First-principles data

Within r2SCAN meta-GGA, Na2Mg3Cl8 [R-3m] is found to have a quadrupole coupling size (Mg) of 1.63 MHz and a highest NQR line (Mg) of 0.464 MHz.